Calculated properties

1. NaCl-type SnS: LDA (VWN) (remark: doubtful: it includes the strain energy of another functional's geometry) E − E(Pnma) 25.58 meV/atom